First-principles data

| crystal | space group | system | functional | remark | result |
|---|---|---|---|---|---|
| an isolated pair of neutral Ti and I atoms | - | lowest electronic state found, spin-unrestricted | scalar-relativistic CCSD(T) | less sure, as one determinant describes the pair poorly; unlike r2SCAN's | net number of unpaired electrons at 2 Å 1 |
| SbF2 → SbF + F (gas phase) | - | - | ωB97M-V//ωB97X-D3(BJ) | not checked against measurements | bond dissociation energy at 0 K 4.50 eV |
| amorphous oxide of In and Ga in the atomic ratio 1:5 | - | O atom (bonded to 1 In and 2 Ga; 2.66 Å from the defect) at interstitial H (charge -1; as H on metal; nearest metals Ga at 1.5 Å, Ga at 2.5 Å, In at 2.5 Å, Ga at 3.0 Å and Ga at 3.2 Å) | r²SCAN | not checked against measurements; a learned potential made the glass; usually not the lowest form at this charge; includes a lasting rearrangement of the glass; without the cell's charged background, about 0.2 eV higher per unit of positive charge; with the core hole its sign may differ | initial-state oxygen 1s core-electron binding energy minus its mean value in the film without defects 0.07 eV; O 1s binding energy shift in the initial-state approximation, relative to the same atom without the defect 0.09 eV |
| amorphous 3:1:2 indium-gallium-zinc oxide | - | O atom (bonded to 3 In; to 3 In and 1 Zn without the defect; 2.29 Å from the defect) at an O vacancy holding two H (charge +2; as one H on metal and a hydroxyl; the missing O was bonded to 2 In and 1 Ga; nearest metals Ga at 1.8 Å, In at 2.2 Å, In at 2.4 Å, Ga at 3.4 Å and Zn at 3.5 Å) | r²SCAN | not checked against measurements; a learned potential made the glass; without the cell's charged background, about 0.2 eV higher per unit of positive charge; with the core hole its sign may differ | initial-state oxygen 1s core-electron binding energy minus its mean value in the film without defects 0.05 eV; O 1s binding energy shift in the initial-state approximation, relative to the same atom without the defect 0.56 eV |
| antiperovskite Y3AlC | - | cell and coordinates from the r²SCAN meta-GGA | r²SCAN + SOC | its Fermi surface is small, so slight doping could change this greatly | product of bulk resistivity and electron mean free path, ρ₀λ, for constant mean free path 219 ×10⁻¹⁶ Ω m² |
| RP-phase Sr3Ti2O7 with 1 Ba_Sr per 2 f.u. | - | stress-free, space group Cmmm | r²SCAN+rVV10 | not checked against measurements | fraction of O character at the top of the valence band 0.98; fractional contribution of titanium to the conduction band edge 0.95 |
| anion-doped polar o-ZrO2 with 3.12% of the anion sites occupied by N and 1.56% of the O sites vacant as charge compensation | - | (001) thin film biaxially strained by 0%, Zr32O61N2 simulation cell, single-domain state, x_1 along the long axis, x_3 along P measured from fluorite | LDA | not checked against measurements | clamped-film piezoelectric coefficient d33,f along the film normal -3.59 pm/V |
| an S vacancy with added 2 F near the interface of amorphous SiO2 on monolayer MoS2 | - | 1.5 Å into the monolayer MoS2 from interface 1 | HISS | one site in one model; a nearby site is lower; a lower state of another sort isn't counted; not checked against measurements | total binding energy with respect to 2 isolated F atoms (positive = stable), with the charge state held at 0 6.59 eV |
| Ag | No. 225 | free-standing 1.06 nm diameter [100] nanowire, periodic cell containing 21 atoms | r²SCAN | - | mean bond-length relaxation (d_relaxed − d_ideal)/d_ideal from the ideal cut -1.4 %; largest center-to-center distance between atoms across the nanowire 8.9 Å |
| SiO2/4H-SiC stack with (0001) and (000-1) interfaces | - | added Si atom (bonded to 4 Si at 2.15 to 2.16 Å; 6.4 Å into the 4H-SiC from the interface at the Si face (0001) of 4H-SiC) at Si on C's site (charge 0; 6.4 Å into the 4H-SiC from the interface at the Si face (0001) of 4H-SiC) in a stack | r²SCAN ΔSCF on HSE06 geometries | atoms' shifts narrowly missed their lab check; one small model of the interface; the frozen core made Si's shifts 12% too large in test molecules | Si 2p binding energy shift with respect to the average in the interior of defect-free 4H-SiC -3.15 eV |
| amorphous oxide of Ga and Zn in the atomic ratio 5:1 | - | O atom (bonded to 3 Ga; 3.97 Å from the defect) at interstitial H (charge -1; as H on metal; nearest metals Ga at 1.6 Å, Ga at 2.1 Å, Ga at 3.0 Å, Ga at 3.1 Å and Zn at 3.3 Å) | r²SCAN | such values missed their lab check; a learned potential made the glass; usually not the lowest form at this charge; includes a lasting rearrangement of the glass | ¹⁷O quadrupole coupling C_Q (eQV_zz/h) 3.21 MHz; electric field gradient asymmetry parameter 0.32 |
| Cu at the Σ5 (001) twist grain boundary in fcc Ir | - | one solute atom per 0.74 nm² | RPBE | the same calculation in r2SCAN missed its lab check | energy change on moving the solute from a substitutional site in bulk Ir to the most stable segregation site -0.30 eV |